Simulation summary

RPBE predicts that missing O atom near the interface of a SiO2 film on Si(110) (5.0 Å into the amorphous SiO2 from interface 1, total charge 0, reaction: Si-Si + a free H atom → Si• + H-Si, or a bridge of H) (remark: one path at one site in one model; not checked against measurements) has an energy of the initial state relative to the neutral site alone and a free H atom of 0.28 eV, an energy of the transition state relative to the neutral site alone and a free H atom of 0.92 eV and an energy of the final state relative to the neutral site alone and a free H atom of -1.11 eV.